DFT results

Formula  Symmetry  Case  Functional  Remark  Result
ZrSi2  Cmcm  interstitial S, another low site, S takes a site of Si and pushes that atom out, S next to 3 Si and 4 Zr, host Si displaced off the lattice sites, 0.42 Å from the nearest ideal Si site  RPBE on rescaled r²SCAN geometries  not checked against measurements  relative energy (above r2SCAN's most stable site, which has S next to 3 Si and 4 Zr, host Si displaced off the lattice sites; without zero-point energy) 0.10 eV
tetragonal Ta4N3  I4/mmm  F_i, competing low-energy geometry, F_N plus the kicked-out N in an off-lattice position, F coordination: 5 Ta + 4 N, d(F–nearest ideal N site) = 0.66 Å  r²SCAN+rVV10 on rescaled r²SCAN geometries  not checked against measurements  relative energy (above r2SCAN's most stable site, which has F next to 5 Ta and 3 N; without zero-point energy) 0.07 eV
cubic trinickel silicide (Ni3Si)  Pm-3m  P_i, additional low-lying site, P located 1.01 Å from the nearest unrelaxed Ni position and adjacent to 8 Ni and 2 Si, host Ni relaxed away from the lattice sites  RPBE on rescaled r²SCAN geometries  not checked against measurements; the small cell strains the interstitial, raising its energy  relative energy (above r2SCAN's most stable site, which has P next to 6 Ni and 2 Si; without zero-point energy) 0.09 eV